At the vdW-DF2 level, orthorhombic InAg [#51] (remark: doubtful: it includes the strain energy of another functional's geometry) shows a mixing energy relative to Ag and In in the P63/mmc structure of 78.06 meV per atom. According to vdW-DF-cx, hexagonal In$_{7}$Ag [#187] (remark: doubtful: it includes the strain energy of another functional's geometry) has a mixing energy relative to Ag and In in the P63/mmc structure of 44.70 meV per atom.